Calculated properties

PdAl2 (Fm-3m), Ag substitutional on Pd (Ag_{Pd}), sublattice concentration 1/8 by DFT-HSE06 → substitution energy 2.1 eV
(10-10)-oriented In3PAs2 surface (P-3m1), 13.7 Å thin film by HISS (remark: doubtful: it includes the strain energy of another functional's geometry) → surface energy γ 0.7 J/m^2
Rb3PtH5 (P4/mbm), neutral Rb interstitial, 36-atom cell by vdW-DF-cx (remark: doubtful: the moment doesn't fit the electron count, so bands are partly filled on this k-mesh) → net μ_spin per cell 0.507 Bohr magnetons, largest single-site spin moment (m_max) 0.062 Bohr magnetons
InSb5Se4Te5, neutral Sb-on-Se antisite (Sb_{Se}) (site 1 of 4) in a sheet, 30-atom host supercell, chemical potentials taken from the elemental phases by MS1 (remark: doubtful: it includes the strain energy of another functional's geometry) → energy of formation 1.1 eV
Y3Sc3In2N8 (Pm), Hg substitutional on In (Hg_{In}) (site 1 of 2), sublattice concentration 1/4 by HSE12 (remark: doubtful: the moment doesn't fit the electron count, so bands are partly filled on this k-mesh) → calculated largest spacing between adjacent energy levels near the Fermi level 1.392 eV, calculated occupied-unoccupied gap 0.000 eV, net μ_spin per cell 0.500 Bohr magnetons, largest single-site spin moment (m_max) 0.075 Bohr magnetons
ZnCdSn2O6 (R32) by DFT-r2SCAN → mean atomic volume 12 Å3/atom
LaAgZn2 (Pnma), (100) surface, 10.5 Å film by DFT-r2SCAN → surface energy γ 1.1 J/m^2
(100)-oriented Rh5Ge3 surface (Pbam), 5.4 Å thin film by DFT-r2SCAN → vacuum work function 4.6 eV
Na3InSb2 (P21/c) by N12 → formation energy -0.2 eV atom⁻¹
(110)-oriented TiRuRhIn surface (F-43m), 8.8 Å thin film by DFT-HSE06 → vacuum work function 4.3 eV
Mg5Au6Ga (C2/m), neutral Au vacancy (V_{Au}) (next to 6 Au, 2 Ga and 6 Mg), 24-atom host supercell, chemical potentials taken from the elemental phases by DFT-HSE06 (remark: doubtful: it includes the strain energy of another functional's geometry) → energy of formation 0.8 eV
Ca2Mg6Y (P6/mmm), neutral Ca-on-Mg antisite, 27-atom cell by DFT-HSE06 → electronic DOS in a window of about ±0.4 eV centered on the Fermi energy 0.677 states/eV per atom
(110)-oriented Ti2NbPd surface (P4/mmm), 11.2 Å thin film by SOGGA → vacuum work function 4.2 eV
(110)-oriented NbNiAl2 surface (P4/mmm), 10.1 Å thin film by BLYP → vacuum work function 4.0 eV
hexagonal MnCoGe (P63/mmc), Si substituting for Ge, 1 in 12 by DFT-r2SCAN → a 4.057 Å, cell length c 5.325 Å, avg. dopant–NN distance (11 neighbors) 2.552 Å, relative change in volume per atom -0.550 %
(010)-oriented Hg3S2Se surface (Cc), 19.0 Å thin film by DFT-PBEsol → valence band maximum below the vacuum level 5.4 eV